Simulation summary

r2SCAN+rVV10 gives an unsupported 8-cation-layer (011) slab cleaved from ferroelectric o-ZrO$_{2}$ (Pca21) (polar axis: c, adsorbed HF: 3 per face, cell area: 38 Å²) (remark: not checked against measurements) a mean bond length of F bound to 1 cation (at the polarization's negative face) of 1.98 Å, a mean Bader charge of F bound to 1 cation (at the polarization's negative face) of -0.73 e, a mean cation–F bond length for 2-coordinate F on the negatively polarized surface of 2.11 Å, an avg. F Bader charge (bound to 2 cations, negative polar face) of -0.79 e, a mean cation–O bond length for 3-coordinate O on the negatively polarized surface of 2.07 Å and an avg. O Bader charge (bound to 3 cations, negative polar face) of -1.28 e.